Simulation summary

With DFT (PBE), we obtain for a Li atom occupying a Mg lattice site (LiMg) (next to 4 In and 8 Mg) in Mg₆AgIn [P4/mmm] (1 of 24 replaced) a ΔE_sub of -0.27 eV.